Computed values

With HSE06 on r2SCAN geometries, we obtain for an O atom (bonded to 1 In, 1 Ga and 2 Zn; 3.03 Å from the defect) at an O vacancy (charge 0; the missing O was bonded to 2 In and 1 Ga; nearest metals In at 1.5 Å, Ga at 1.7 Å, In at 2.5 Å, Zn at 3.2 Å and In at 3.5 Å) in amorphous InGaZnO4 of low density (5.53 g/cm³) (remark: such values missed their lab check; a learned potential made the glass) an oxygen-17 quadrupolar coupling C_Q of 3.17 MHz.